DFT results

| compound | space group | method | formation energy per atom [eV/atom] |
|---|---|---|---|
| C14H32MgN10O16 | #2 | r2SCAN+rVV10 | -0.65 |